Simulation summary

PBEsol ΔSCF on r2SCAN+rVV10 geometries predicts that a surface Ru atom (bonded to 9 Ru, and to N of the adsorbate; 1.1 Å below the adsorbate-free surface's top heavy atom; one of 2 alike) beside intact adsorbed Hf(NMe2)4 on (2×2)-O/Ru(0001) (0.25 ML, hcp hollow) (adsorbed at a surface density of 0.99 × 10¹⁴ per cm²) (remark: its lab check passed, but had no case like this) has a Ru 3d5/2 core-level binding energy (CLBE, Fermi-level reference, aligned to one measured peak) of 279.72 eV and a ΔBE(Ru 3d5/2) vs. the substrate peak of -0.27 eV.